DFT results

Within r2SCAN+rVV10, Mg₃BeTe₄ (P4̄3m) is found to have a volume of 30.4 Å³ per atom. KCd₂F₅ (100) (Immm) (7.0 Å film) was studied in HISS, where its electron affinity equals 2.67 eV. Within DFT (LDA), CoNiCu₄ (010) (Cm) (3.7 Å film) is found to have a work function of 4.58 eV. Within HSE12s+SOC, a (001) film of LaAlGe2 (about 7 Å thick (on the ordered crystal's own axes), with Sn for the outermost Al) is found to have a theoretical band gap of 0.00 eV.